Simulation summary

monoclinic zirconium(IV) oxide, defect pair of a substitutional Si impurity at the Zr site and a substitutional Nb impurity at the Zr site (Si_Zr–Nb_Zr), charge -1, spin 1, about C1 symmetry, nucleus: Nb with 7 O at 2.15 to 2.30 Å, part of the defect and with the most spin; PBEsol on HSE06 geometries (remark: transition-metal guests' couplings missed their lab check; much of the isotropic part may be the PAW potential's error; the PAW potential put a test molecule's isotropic part far off; the orbital term is left out, and may be large); isotropic part of the ⁹³Nb hyperfine tensor -143 MHz